PET-MAD-S 1.6 (machine-learned potential) gives the niobium germanide NbGe (Fm3̄m) a bulk modulus of 124 GPa.